Computed values

According to HSE06@PBE, the (11-20) surface of BaCa2Sb2 [P-3m1] (10.2 Å film) has an E_vac − E_VBM of 4.07 eV.

According to HSE06@PBE, the (100) surface plane of SnSiO₄ [P4̄2₁m, no. 113] (6.7 Å thin film) has an E_vac − E_VBM of 9.05 eV.

According to DFT (LDA), a sheet of Sn4Pb3GeSe8 (remark: doubtful) has an E_vac − E_VBM of 4.12 eV.

At the DFT (LDA) level, the (010) surface plane of double perovskite TiLa₂MgO₆ (8.5 Å thin film) shows an E_vac − E_VBM of 6.07 eV.

At the PBE+D3(BJ) level, a two-dimensional (2D) nanosheet of indium gallium selenide (In₃GaSe₄) [Pm, no. 6] (1-layer-thick film) (remark: doubtful) shows an E_vac − E_VBM of 6.01 eV.

At the DFT-PBEsol level, the (100) surface plane of t-ZrO₂ (3.6 Å thin film) shows an E_vac − E_VBM of 6.16 eV.

According to PBE+D3, the (001) surface plane of tetrarooseveltite (BiAsO₄) (5.8 Å thin film) has an E_vac − E_VBM of 6.83 eV.

At the HSE06@PBE level, the (100) surface of Ga6P5As [C2] (11.8 Å film) shows an E_vac − E_VBM of 5.66 eV.

According to rev-vdW-DF2, a two-dimensional (2D) nanosheet of BN [P6̄m2, no. 187] (4 layers thick) (remark: doubtful) has an E_vac − E_VBM of 6.04 eV.

At the DFT-PBEsol level, the (112̄0) surface plane of gallium aluminum antimonide (GaAl₂Sb₃) [P3m1, no. 156] (8.7 Å thin film) shows an E_vac − E_VBM of 4.77 eV.

According to HSE06@PBE, the (010) surface plane of indium gallium nitride (InGaN₂) [Pmc2₁, no. 26] (5.9 Å thin film) has an E_vac − E_VBM of 6.00 eV.

At the DFT (r2SCAN) level, a two-dimensional (2D) nanosheet of BiSb₃Se₃Te₃ [Cm, no. 8] (1-layer-thick film) (remark: doubtful) shows an E_vac − E_VBM of 5.67 eV.

According to DFT-PBEsol, a film with its surfaces parallel to the (112̄0) planes of ZnSiCS (around 8 Å in thickness, indices relative to the ordered structure's axes, outermost S exchanged for Te) has an E_vac − E_VBM of 4.53 eV.

According to DFT (r2SCAN), a two-dimensional (2D) nanosheet of epsilon-InSe (3 layers thick) has an E_vac − E_VBM of 5.75 eV.

At the hybrid DFT (HSE06) level, the (010) surface plane of Al₂CO [Ima2, no. 46] (7.8 Å thin film) shows an E_vac − E_VBM of 4.80 eV.

At the PBE+D3 level, a two-dimensional (2D) nanosheet of Bi₂Te₂S [R3̄m, no. 166] (2 layers thick) shows an E_vac − E_VBM of 5.12 eV.

At the DFT-PBE level, the (112̄0) surface plane of 2H-ScCuO₂ [P6₃/mmc, no. 194] (4.8 Å thin film) shows an E_vac − E_VBM of 4.15 eV.

At the DFT (r2SCAN) level, the (010) surface plane of lead zirconium titanium oxide (Pb₂ZrTiO₆) [Amm2, no. 38] (4.0 Å thin film) shows an E_vac − E_VBM of 5.19 eV.

According to DFT-PBEsol, the (101̄0) surface plane of 2H-AlP (16.7 Å thin film) has an E_vac − E_VBM of 5.70 eV.

At the DFT-PBEsol level, the (010) surface plane of Al₂In₃P₂As₃ [Cm, no. 8] (4.1 Å thin film) shows an E_vac − E_VBM of 5.45 eV.

According to DFT-PBE, the (112̄0) surface plane of ZrSiC₂ [R3m, no. 160] (9.9 Å thin film) has an E_vac − E_VBM of 3.26 eV.

At the hybrid DFT (HSE06) level, the (110) surface plane of cubic diamond (C) (H-terminated 3.8 Å slab) shows an E_vac − E_VBM of 4.56 eV.

According to PBE0@PBE, the (112̄0) surface plane of cadmium mercury sulfide (CdHgS₂) [R3m, no. 160] (6.3 Å thin film) has an E_vac − E_VBM of 6.76 eV.

At the DFT-PBE level, a neutral missing selenium atom in a sheet of CdSbSe₃ (30-atom simulation cell) (remark: doubtful) shows an E_vac − E_VBM of 5.60 eV.